{"formula": "Mo-Ru-Ag-Al compound Mo5RuAgAl", "sg": "Pmm2, #25", "case": "neutral antisite molybdenum on the silver sublattice, 32-atom simulation cell, with respect to the elemental phases", "xc": "DFT (PBEsol)", "formation enthalpy [eV]": -1.0}